DFT results

compound; space group; theory; ν (Hill average); polycrystalline longitudinal sound velocity [km s⁻¹]; speed of sound (shear waves, polycrystal) [km s⁻¹]; Debye temperature Θ_D from the average sound velocity [K]
rock-salt CaSe; Fm-3m; DFT-PBEsol; 0.227; 5.028; 2.989; 336.1